Simulation summary

When tetragonal GdCuOSe (space group P4/nmm) (ε_[100] = +0.75%, uniaxial) is calculated with HSE06, the theoretical band gap is 2.27 eV.

We ran PBEsol on tetragonal LaRhGa5 (space group P4/mmm) and found that its V/N is 19.0 Å³ per atom.